Formula, Space group, Theory, Result
Ge1 Pd1 Y1, "F4̄3m, #216", PET-MAD-S 1.6 (machine-learned potential), shear modulus (Hill average) 30.55 GPa; Young's modulus (Hill average) 82.53 GPa; elastic constant C11 139.5 GPa; elastic constant C12 68.33 GPa; elastic constant C44 27.59 GPa; Poisson's ratio (Hill average) 0.351
Bi2 Pd1 Pt1 Sc2, "R3m, #160", SevenNet-0 (machine-learned potential), shear modulus (Hill average) 18.35 GPa; Young's modulus (Hill average) 51.65 GPa; elastic constant C11 118.8 GPa; elastic constant C12 81.23 GPa; elastic constant C13 78.98 GPa; elastic constant C33 120.1 GPa